With r²SCAN+rVV10, we obtain for one NO molecule on free-standing monolayer h-BN with a four-atom hole (one N and its three neighbours) whose 6 rim atoms are replaced by O (in its physisorption well on the way out) a computed occupied–unoccupied gap at the Brillouin-zone centre (68-atom periodic sheet) of 0.96 eV.